DFT results

Crystal  Symmetry  System  Functional  Mean radial shift ⟨Δr⟩ of the defect's first neighbours (negative if inward) [Å]  Maximum host-atom displacement Δr_max [Å]
In2Mg5Zn  C2/m, monoclinic  point defect V_Zn (q = 0), periodic cell with 32 atoms  DFT-r2SCAN  0.045  0.188
As6BGaIn4  P1, triclinic  point defect Ga_In (q = 0) (site 4 of 4), periodic cell with 36 atoms  DFT-r2SCAN  -0.139  0.165
InAlPAs  I212121  neutral Al vacancy, 32-atom cell  DFT-r2SCAN  -0.136  0.218
Mo2V2S7Se  P3m1  neutral S vacancy (site 6 of 7), 36-atom cell  r²SCAN+D3(BJ)  -0.008  0.094
RhTa  P4/nmm, tetragonal  point defect V_Ta (q = 0), periodic cell with 32 atoms  DFT-r2SCAN  -0.092  0.347
Ir6NbTi5  Immm, orthorhombic  point defect V_Ir (q = 0) (next to 5 Ir, 2 Nb and 6 Ti), periodic cell with 24 atoms  DFT-r2SCAN  -0.036  0.171
Br4STl6  P4/mnc, tetragonal  point defect V_S (q = 0), periodic cell with 44 atoms  DFT-r2SCAN  -0.216  0.286
Al6SrZn2  P4/mmm, tetragonal  point defect V_Zn (q = 0), periodic cell with 36 atoms  DFT-r2SCAN  0.037  0.207
Sc4PdAg3  P4/mmm  neutral Sc vacancy (8-fold site), 32-atom cell  DFT-r2SCAN  -0.085  0.160
Co4FeNb  F-43m, cubic  point defect Co_Fe (q = 0), periodic cell with 24 atoms  DFT-PBEsol  -0.011  0.026
Co2Ni3Al2  C2/m  neutral Ni vacancy (next to 4 Al, 5 Co and 3 Ni), 28-atom cell  DFT-PBEsol  -0.028  0.134
AsBi2PSc4  P2/m, monoclinic  point defect V_Sc (q = 0) (next to 2 As, 3 Bi and 1 P), periodic cell with 32 atoms  DFT-r2SCAN  -0.055  0.227
In7GaSe4S4  P1  neutral In vacancy (site 2 of 7), 32-atom cell  rVV10  -0.416  1.487
InMnPd6  P4/mmm, tetragonal  point defect V_Mn (q = 0), periodic cell with 32 atoms  DFT-r2SCAN  -0.012  0.013
Ba2SrTi3O9  Cmm2  neutral Ba vacancy, 30-atom cell  DFT-r2SCAN  0.044  0.110
TlCu2InCl6  R-3  neutral Cl-on-In antisite, 40-atom cell  DFT-PBEsol  0.238  0.290